Bi6Te5Se in P3m1, +2% uniaxial strain along [1-100] by PBE+D3(BJ) -> lattice constant a 4.451 Å, lattice constant c 23.44 Å, density 8.245 g/cm³, mean distance to the nearest neighbour 3.085 Å, shortest distance from Bi to its first shell of neighbours 3.054 Å, longest distance from Bi to its first shell of neighbours 3.258 Å
Co1 Mn1 Ni3 Pd3 in #115, -3% equibiaxial strain in (001) by GGA-PBE -> lattice constant a 3.616 Å, lattice constant c 7.787 Å, density 9.934 g/cm³, mean distance to the nearest neighbour 2.550 Å, shortest distance from Pd to its first shell of neighbours 2.557 Å, longest distance from Pd to its first shell of neighbours 2.775 Å
rock salt europium monosulfide in #225, +1.6% axial strain in the [111] direction by GGA-PBE -> lattice constant a 5.850 Å, density 6.106 g/cm³, mean distance to the nearest neighbour 2.925 Å, shortest distance from Eu to its first shell of neighbours 2.925 Å, longest distance from Eu to its first shell of neighbours 2.925 Å, mean transverse strain -0.417 %; vs lab value: unstrained EuS (NaCl type, Fm-3m): a = 5.96 Å; unstrained EuS (cubic, Fm-3m): density 5.7 g/cm³
Na4 O8 S1 Se1 in #22, -1.2% axial strain in the [100] direction by r²SCAN -> lattice constant a 5.912 Å, lattice constant b 9.956 Å, lattice constant c 12.45 Å, density 3.001 g/cm³, mean distance to the nearest neighbour 1.783 Å, shortest distance from Na to its first shell of neighbours 2.291 Å
tetragonal perovskite barium titanium oxide, -0.8% equibiaxial strain in (110) by r²SCAN -> lattice constant a 3.974 Å, density 6.055 g/cm³, mean distance to the nearest neighbour 2.097 Å, strain normal to the (110) plane 0.414 %; vs lab value: unstrained BaTiO3 (P4mm): a = 4.01 Å, density 6.017 g/cm³ (theoretical (fully dense) density)
Ga1 In3 P4 in #47 by GGA-PBEsol -> lattice constant a 3.787 Å, lattice constant b 3.806 Å, lattice constant c 11.07 Å, density 5.601 g/cm³, mean distance to the nearest neighbour 2.702 Å, shortest distance from P to its first shell of neighbours 2.581 Å
indium orthotantalate in #115 by GGA-PBEsol -> lattice constant a 3.510 Å, lattice constant c 5.432 Å, density 8.928 g/cm³, mean distance to the nearest neighbour 2.026 Å
Ge1 Hf10 V3 in #194 by GGA-PBE -> lattice constant a 8.647 Å, lattice constant c 8.748 Å